LAK on r2SCAN geometries run on hexagonal GaN (P63mc) with Si substituting for 6.25% of the N atoms (2.7×10²¹ cm⁻³), regularly spaced neutral dopants, constrained to the pristine r2SCAN cell, no SO coupling (remark: not checked against measurements; one dopant per cell can't show mixed charge states) finished: free carriers per dopant in the host bands = 0.00
LAK on r2SCAN geometries run on 3C-SiC (F-43m) with N on 0.926% of the Si sites (4.5×10²⁰ cm⁻³), periodic array of neutral dopants, at the undoped r2SCAN lattice, site symmetry 3m, no spin-orbit coupling (remark: not checked against measurements; one dopant per cell can't show mixed charge states) finished: free carriers per dopant in the host bands = 0.00
LAK on r2SCAN geometries run on R3m InGaZnO4 with 11.1% of the In atoms replaced by Sb (1.4×10²¹ cm⁻³), Ga and Zn ordered into separate layers, periodic impurities in the neutral charge state, lattice vectors from r2SCAN before doping, SOC off (remark: not checked against measurements; one dopant per cell can't show mixed charge states) finished: free carriers per dopant in the host bands = 0.00
LAK on r2SCAN geometries run on R3m InGaZnO4 with 11.1% of the Zn atoms replaced by Be (1.4×10²¹ cm⁻³), Ga and Zn ordered into separate layers, periodic impurities in the neutral charge state, lattice vectors from r2SCAN before doping, SOC off (remark: not checked against measurements) finished: free carriers per dopant in the host bands = 0.00
DFT (r2SCAN) run on Ge (Fd-3m) with Sn on 0.463% of the Ge sites (2.0×10²⁰ cm⁻³), periodic array of neutral dopants, at the undoped r2SCAN lattice, no spin-orbit coupling, conduction band edge taken at L (remark: not checked against measurements) finished: free carriers per dopant in the host bands = 0.00
TASK on r2SCAN geometries run on 4H-SiC (space group P6₃mc) in which In replaces 2.08% of the C atoms (1.0×10²¹ cm⁻³), periodic neutral impurity centers of 3m symmetry, hexagonal site with a first shell of 4 Si, pristine r2SCAN lattice vectors, non-SOC calculation (remark: not checked against measurements; another form is close in energy, and other methods may prefer it; one dopant per cell can't show mixed charge states) finished: free carriers per dopant in the host bands = 0.00
LAK on r2SCAN geometries run on R3m InGaZnO4 with 25% of the In atoms replaced by Sb (3.1×10²¹ cm⁻³), Ga and Zn ordered into separate layers, periodic impurities in the neutral charge state, lattice vectors from r2SCAN before doping, SOC off (remark: not checked against measurements; one dopant per cell can't show mixed charge states) finished: free carriers per dopant in the host bands = 0.00
LAK on r2SCAN geometries run on SnO2 (P42/mnm) with S on 2.08% of the O sites (1.1×10²¹ cm⁻³), periodic array of neutral dopants, at the undoped r2SCAN lattice, site symmetry m, no spin-orbit coupling (remark: not checked against measurements; another form is close in energy, and other methods may prefer it) finished: free carriers per dopant in the host bands = 0.00
LAK on r2SCAN geometries run on heavily germanium-doped 4H-SiC (P6_3mc) with 0.781% silicon-site substitution (3.8×10²⁰ cm⁻³), periodic neutral impurity centers of 3m symmetry, hexagonal site with a first shell of 4 C, pristine r2SCAN lattice vectors, non-SOC calculation (remark: not checked against measurements; another form is close in energy, and other methods may prefer it) finished: free carriers per dopant in the host bands = 0.00
DFT (r2SCAN) run on 3C-SiC (space group F-43m) doped with 1.8×10²¹ cm⁻³ Ga occupying 3.7% of the C sites, regularly spaced neutral dopants, constrained to the pristine r2SCAN cell, no SO coupling (remark: not checked against measurements; one dopant per cell can't show mixed charge states) finished: free carriers per dopant in the host bands = 0.00
LAK on r2SCAN geometries run on 4H-SiC (space group P6₃mc) in which Ga replaces 6.25% of the C atoms (3.0×10²¹ cm⁻³), periodic neutral impurity centers of 3m symmetry, hexagonal site with a first shell of 4 Si, pristine r2SCAN lattice vectors, non-SOC calculation (remark: not checked against measurements; another form is close in energy, and other methods may prefer it; one dopant per cell can't show mixed charge states) finished: free carriers per dopant in the host bands = 0.00
TASK on r2SCAN geometries run on heavily doped GaAs (F-43m) with 1.56% substitution of As by N ([N] = 3.4×10²⁰ cm⁻³), regularly spaced neutral dopants, constrained to the pristine r2SCAN cell, no SO coupling (remark: not checked against measurements) finished: free carriers per dopant in the host bands = 0.00
LAK on r2SCAN geometries run on β-Ga2O3:Al (C2/m, [Al] = 6.3×10²⁰ cm⁻³, on 1.67% of Ga sites), neutral impurity under periodic boundary conditions, site surrounded by 6 O, site-symmetry group m (C_s), cell held at the undoped r2SCAN lattice, without spin-orbit coupling (remark: not checked against measurements; another form is close in energy, and other methods may prefer it) finished: free carriers per dopant in the host bands = 0.00
TASK on r2SCAN geometries run on heavily germanium-doped 4H-SiC (P6_3mc) with 0.781% carbon-site substitution (3.8×10²⁰ cm⁻³), periodically repeated neutral dopants, k site coordinated by 4 Si, r2SCAN lattice constants of the pristine host, site symmetry 3m, no SOC (remark: not checked against measurements; another form is close in energy, and other methods may prefer it) finished: free carriers per dopant in the host bands = 0.00
TASK on r2SCAN geometries run on heavily cerium-doped SnO2 (P42/mnm) with 3.12% tin-site substitution (8.6×10²⁰ cm⁻³), regularly spaced neutral dopants, constrained to the pristine r2SCAN cell, no SO coupling (remark: not checked against measurements) finished: free carriers per dopant in the host bands = 0.00
LAK on r2SCAN geometries run on 3C-SiC (space group F-43m) doped with 3.0×10²¹ cm⁻³ In occupying 6.25% of the C sites, regularly spaced neutral dopants, constrained to the pristine r2SCAN cell, no SO coupling (remark: not checked against measurements; one dopant per cell can't show mixed charge states) finished: free carriers per dopant in the host bands = 0.00
DFT (r2SCAN) run on 3C-SiC (space group F-43m) doped with 3.0×10²¹ cm⁻³ Sn occupying 6.25% of the Si sites, regularly spaced neutral dopants, constrained to the pristine r2SCAN cell, no SO coupling (remark: not checked against measurements) finished: free carriers per dopant in the host bands = 0.00
DFT (r2SCAN) run on Ge (Fd-3m) with Sn on 1.56% of the Ge sites (6.8×10²⁰ cm⁻³), periodic array of neutral dopants, at the undoped r2SCAN lattice, no spin-orbit coupling, conduction band edge taken at L (remark: not checked against measurements) finished: free carriers per dopant in the host bands = 0.00
TASK on r2SCAN geometries run on β-Ga2O3:In (C2/m, [In] = 9.5×10²⁰ cm⁻³, on 2.5% of Ga sites), r2SCAN cell dimensions of the dopant-free crystal, periodic neutral dopants on 6-coordinate sites with O ligands, spin-orbit effects excluded (remark: not checked against measurements) finished: free carriers per dopant in the host bands = 0.00
LAK on r2SCAN geometries run on 3C-SiC (space group F-43m) doped with 3.0×10²¹ cm⁻³ Sn occupying 6.25% of the C sites, regularly spaced neutral dopants, constrained to the pristine r2SCAN cell, no SO coupling (remark: not checked against measurements) finished: free carriers per dopant in the host bands = 0.00
TASK on r2SCAN geometries run on β-Ga2O3 (C2/m) with W on 8.33% of the Ga sites (3.2×10²¹ cm⁻³), periodic array of neutral dopants, site beside 6 O, at the undoped r2SCAN lattice, site symmetry m, no spin-orbit coupling (remark: not checked against measurements; one dopant per cell can't show mixed charge states) finished: free carriers per dopant in the host bands = 0.00
LAK on r2SCAN geometries run on heavily tin-doped 4H-SiC (P6_3mc) with 1.56% carbon-site substitution (7.6×10²⁰ cm⁻³), periodic neutral impurity centers of 3m symmetry, hexagonal site with a first shell of 4 Si, pristine r2SCAN lattice vectors, non-SOC calculation (remark: not checked against measurements; another form is close in energy, and other methods may prefer it) finished: free carriers per dopant in the host bands = 0.00
HSE06 on r2SCAN geometries run on P42/mnm phase of SnO2 containing 1.7×10²¹ niobium atoms per cm³ in place of 6.25% of its tin atoms, regularly spaced neutral dopants, constrained to the pristine r2SCAN cell, no SO coupling (remark: not checked against measurements; one dopant per cell can't show mixed charge states) finished: free carriers per dopant in the host bands = 0.00
DFT (r2SCAN) run on F-43m phase of InP with Bi-for-P substitution at 6.25% of the P positions (doping level 1.2×10²¹ cm⁻³), neutral dopants in a periodic supercell, lattice constants fixed at the undoped r2SCAN+rVV10 values, without SOC (remark: not checked against measurements) finished: free carriers per dopant in the host bands = 0.00